r²SCAN+rVV10 gives the reaction C11H19O2* + H2 → Hthd + H* at a full inhibitor layer of 2,2,6,6-tetramethyl-3,5-heptanedione (enol) (bound by Hthd → C11H19O2* + ½ H2; 1.9 per nm²) on clean Ru(0001) surface (1.57 nm² surface unit cell) (remark: this method missed its lab check on layers' densities and losses) an adsorbed-product state energy with respect to the isolated reactants of -0.93 eV, an E(separated products) − E(separated reactants) of 0.88 eV, a ΔE_r for non-interacting reactants going to non-interacting products, with the surface annealed of 0.68 eV and a reaction energy for desorption of the gaseous product of 1.81 eV.
ωB97M-V//r²SCAN+rVV10 predicts that the reaction [C5H7O2]* + HfCpCl3 → Cl* + [C5H7O2]Hf(C5H5)Cl2* (HfCpCl3 = trichloro(cyclopentadienyl)hafnium) at a full inhibitor layer of acetylacetone (enol) (bound by Hacac + OH* → C5H7O2* + H2O; 3.3 per nm²) on amorphous HfO2 with 6.7 OH/nm² (1.19 nm² surface unit cell) (remark: not checked against measurements; in the adsorbed product the ligand only bridges to the surface; one patch of a glass that a learned potential made) has an adsorbed-product state energy with respect to the isolated reactants of -0.39 eV.
RPBE//r²SCAN+rVV10 predicts that the reaction 2 PC4H10O3* → PC4H10O2* + PC4H9O3* + HO* at a full inhibitor layer of butylphosphonic acid (bound by BuPO3H2 → PC4H10O3* + ½ H2; 5.6 per nm²) on bare (100) face of TiN (1.78 nm² surface unit cell) (remark: r2SCAN+rVV10 missed its lab check on layers' densities and losses; other bonds change too; the products may lie far above their lowest places) has a heat of reaction at the DFT energy level (ΔE), to adsorbed products of 2.86 eV.